First-principles data

[PBEsol] Sn₅SSe₂Te₂ (space group I4mm, no. 107) (remark: without LO-TO splitting): highest zone-center phonon = 193 cm-1
[SevenNet-l3i5 (machine-learned potential)] Ti-Nb-Rh-Al compound TiNbRh₄Al₂ (space group Pmm2, no. 25) (remark: without LO-TO splitting): highest zone-center phonon = 328 cm-1
[HSE06+D3(BJ)] InAlGa2TeSe3 (space group Cm): formation energy = -0.57 eV/atom
[MACE-MPA-0+D3(BJ) (machine-learned potential)] As₂Se₂IBr (space group Pm, no. 6): volume = 28.5 Å³/atom
[rVV10] VSnSSe₃ (space group Cm, no. 8) (remark: doubtful: it relaxed to a cell whose proportions differ from the given one's by over 8%): volume = 23.5 Å³/atom
[r²SCAN+D3(BJ)] Au₂Ga₂Se₃S (space group Cm, no. 8): electron effective mass = 0.55 m_e
[r2SCAN] Cu-Ni-Ga-Al compound CuNiGaAl (space group P4mm, no. 99), constrained to the PdNiGaAl lattice: resistivity times mean free path, ρλ (in the basal plane) = 10.01 10⁻¹⁶ Ω m², resistivity times mean free path, ρλ (along c) = 13.60 10⁻¹⁶ Ω m²
[r²SCAN+rVV10] silver ruthenium bromide (Ag₂RuBr₆) (space group R3̄, no. 148): lowest optical phonon at the zone centre (negative if imaginary) = 27.15 cm⁻¹
[AM05] TaNiSi (space group F-43m): density of states within about 0.2 eV of the Fermi level = 0.741 states/eV per atom, mean Fermi velocity = 3.835 10⁵ m/s
[PBEsol] MgYNS (space group P4/mmm, no. 123): volume = 16.1 Å³/atom
[LDA] Ga₄Te₃Se₃ (space group P1, no. 1), at 2 GPa: calculated smallest direct gap = 1.023 eV
[PET-OMat-S+D3(BJ) (machine-learned potential)] Li₁₂SbAs₃ (space group Pm3̄m, no. 221): transverse speed of sound in a polycrystal = 3.361 km/s, elastic Debye temperature = 459.0 K